First-principles data

When the etch step (*Si)2(*SiH)GeH + HF(g) → (*Si)2GeHF + *SiH2 (HF breaking the Ge-Si dimer bond) on Si0.5Ge0.5(100)-(2×1), with one H on each dimer atom (at a site where one Ge atom starts bonded to H at 1.54, Si at 2.40, Si at 2.41, Si at 2.44 Å, 1.22 nm² cell) is calculated with r²SCAN+rVV10 (remark: one random arrangement of the alloy), the r(Ge-F) at the TS, bond formed is 2.24 Å, the r(Si-H) at the TS, bond formed is 2.02 Å, the fluorine-hydrogen distance in the transition-state geometry, for the bond that breaks is 1.02 Å, the germanium-silicon distance in the transition-state geometry, for the bond that breaks is 3.28 Å and the lower bound on the imaginary-mode wavenumber of the transition state is 256 1/cm.
We ran r²SCAN+rVV10 on the etch step (*Ge)2(*GeH)GeH + HF(g) → (*Ge)2GeHF + *GeH2 (HF breaking the Ge-Ge dimer bond) on (2×1)-reconstructed Ge(100) surface with each dimer atom capped by a single H (1.28 nm² cell) and found that its Ge-F distance at the transition state (a bond that the reaction forms) is 2.31 Å, its Ge-H distance at the transition state (a bond that the reaction forms) is 2.10 Å, its fluorine–hydrogen separation in the transition state for the bond that breaks is 0.99 Å, its TS bond distance of the Ge–Ge bond cleaved in the reaction is 3.32 Å and its lower bound for the imaginary wavenumber at the transition state is 203 1/cm.
When the etch step (*Si)GeH3 + HF(g) → *SiH + GeH3F(g) (HF breaking the last Ge-Si back bond) on Si(111), with one H on each top Si atom (1.15 nm² cell) is calculated with r²SCAN+rVV10, the r(Ge-F) at the TS, bond formed is 2.07 Å, the r(Si-H) at the TS, bond formed is 1.73 Å, the fluorine-hydrogen distance in the transition-state geometry, for the bond that breaks is 1.29 Å, the germanium-silicon distance in the transition-state geometry, for the bond that breaks is 2.81 Å and the lower bound on the imaginary-mode wavenumber of the transition state is 1001 1/cm.
We ran r²SCAN+rVV10 on the etch step (*O)GeF3 + HF(g) → *OH + GeF4(g) (HF breaking the last Ge-O back bond; once the site has reacted with 2 HF; Ge in place of the reacting Si atom; the site also has a dative bond to *OH) on single-silanol-terminated (101) surface of α-cristobalite SiO2 with a hydroxyl density of 4.9 nm⁻² (1.63 nm² cell) (remark: the reference surface relaxed to a lower form; the saddle covers only part of the step) and found that its Ge-F distance at the transition state (a bond that the reaction forms) is 1.97 Å, its O-H distance at the transition state (a bond that the reaction forms) is 1.36 Å, its fluorine–hydrogen separation in the transition state for the bond that breaks is 1.09 Å, its Ge-O distance at the transition state (a bond that the reaction breaks, shorter of two) is 1.89 Å, its Ge-O distance at the transition state (a bond that the reaction breaks, longer of two) is 4.00 Å and its lower bound for the imaginary wavenumber at the transition state is 598 1/cm.